Computed values

TlBi2O4Br [#123] by r2SCAN shifted to the HSE06 gap -> n∞ 2.35, electronic contribution to the dielectric constant 5.55, index of refraction n for 589 nm light 2.47, birefringence in the long-wavelength limit 0.101, birefringence value (Δn) at λ = 589 nm 0.106, lowest photon energy with direct absorption coefficient α_dir ≥ 1 μm⁻¹ 3.06 eV
Rb2KSbSe4 [#121] by r2SCAN+rVV10 shifted to the HSE06 gap -> n∞ 2.16, electronic contribution to the dielectric constant 4.64, index of refraction n for 589 nm light 2.32, birefringence in the long-wavelength limit 0.011, birefringence value (Δn) at λ = 589 nm 0.014, lowest photon energy with direct absorption coefficient α_dir ≥ 1 μm⁻¹ 2.85 eV
Na2Sc2MoO6 [#12] by r2SCAN+U shifted to the HSE06 gap -> n∞ 1.99, electronic contribution to the dielectric constant 3.95, index of refraction n for 589 nm light 2.10, birefringence in the long-wavelength limit 0.249, birefringence value (Δn) at λ = 589 nm 0.425, lowest photon energy with direct absorption coefficient α_dir ≥ 1 μm⁻¹ 2.14 eV
CdCrO3 [#2] by r2SCAN+U shifted to the HSE06 gap -> n∞ 2.43, electronic contribution to the dielectric constant 5.93, index of refraction n for 589 nm light 2.93, birefringence in the long-wavelength limit 0.388, birefringence value (Δn) at λ = 589 nm 0.866, lowest photon energy with direct absorption coefficient α_dir ≥ 1 μm⁻¹ 2.09 eV